Simulation summary

trigonal CdZn5Se4Te2 (P31m), ε_biax = +1.6% in the (0001) plane, all other strains zero / GLLB-SC / calculated direct gap Eg,dir: 1.555 eV
tetragonal CBrN (I4mm) / r2SCAN+rVV10 / calculated direct gap Eg,dir: 5.684 eV
Cu2SiSe3 (Cc), +2.25% biaxial strain in the (010) plane, other dimensions held / B3LYP / calculated direct gap Eg,dir: 1.533 eV
monoclinic C6Br6 (P2_1/c) / r2SCAN+D3(BJ) / calculated direct gap Eg,dir: 2.686 eV